optB88-vdW//r²SCAN+rVV10 predicts that the reaction Mo(CO)6 → Mo(CO)5* + CO* at a full inhibitor layer of acetylacetone (enol) (bound by Hacac → C5H7O2* + ½ H2; 3.4 per nm²) on clean (100)-oriented TiN surface (1.78 nm² supercell) (remark: not checked against measurements; its electronic state is in doubt) has an activation energy E_a referenced to the adsorbed state of 1.63 eV.

r²SCAN+rVV10 gives the reaction C3H7O* + H2O → iPrOH + OH* at a full inhibitor layer of isopropanol (bound by iPrOH + OH* → C3H7O* + H2O; 5.0 per nm²) on OH-terminated amorphous HfO2 (6.7 OH nm⁻²) (1.19 nm² supercell) (remark: this method missed its lab check on layers' densities and losses; an unconfirmed saddle; one patch of a glass that a learned potential made; the top comes before the co-reactant splits) an activation energy E_a referenced to the adsorbed state of 0.78 eV and a transition-state energy referenced to the reactants at infinite separation of -0.04 eV.

optB88-vdW//r²SCAN+rVV10 gives the reaction C6H6O3P* + H* → C6H6 + HO3P* at a full inhibitor layer of phenylphosphonic acid (bound by PhPO3H2 + OH* → PC6H6O3* + H2O; 3.4 per nm²) on OH-terminated amorphous SiO2 (4.1 OH nm⁻²) (1.45 nm² supercell) (remark: r2SCAN+rVV10 missed its lab check on layers' densities and losses; one patch of a glass that a learned potential made; other bonds change too; the slab has a lower form) an energy barrier of 3.03 eV, a largest step barrier relative to a minimum on the path of 3.08 eV, a reaction energy excluding product desorption of 0.14 eV, a reaction energy including product desorption of 0.75 eV and a product desorption energy of 0.61 eV.